First-principles data

[DFT-PBEsol] RbCuO [I4/mmm], Cd substituting for Cu, 1 in 12 (remark: doubtful: the moment doesn't fit the electron count, so bands are partly filled on this k-mesh): net spin moment of the cell = 0.778 μB, largest spin moment on one atom = 0.097 μB
[DFT-PBEsol] Ca2CoPt3Si4 [P-4m2], neutral Si vacancy (site 2 of 3), 30-atom cell (remark: doubtful): net spin moment of the cell = 1.414 μB
[r2SCAN+rVV10] Bi2CaO4 [C2/m], magnesium dopant on a bismuth site (Mg_Bi), 1 in 8: net spin moment of the cell = 1 μB, largest spin moment on one atom = 0.131 μB
[DFT (r2SCAN)] CoBaSi [P4/nmm], neutral barium self-interstitial (Ba_i), 24-atom cell (remark: doubtful): net spin moment of the cell = 1.655 μB
[TASK] stibnite antimony(III) sulfide, molybdenum dopant on an antimony site (Mo_Sb) (5-fold site), 1 in 16: net spin moment of the cell = 3 μB, largest spin moment on one atom = 2.534 μB
[LDA+U] gadolinium aluminate perovskite [Pnma], dysprosium dopant on a gadolinium site (Dy_Gd), 25% Dy: net spin moment of the cell = 26 μB, largest spin moment on one atom = 6.862 μB
[DFT-PBEsol] Al3GaIn4N8 [Cm], neutral indium-site vacancy (V_In) (site 4 of 4), 32-atom cell (remark: doubtful: the moment doesn't fit the electron count, so bands are partly filled on this k-mesh): net spin moment of the cell = 2.863 μB, largest spin moment on one atom = 0.562 μB
[hybrid DFT (HSE06)] CrNb5CN5 [Pm], hafnium dopant on a niobium site (Hf_Nb) (site 2 of 5), 1 in 10 (remark: not the ground state; doubtful): net spin moment of the cell = 5.884 μB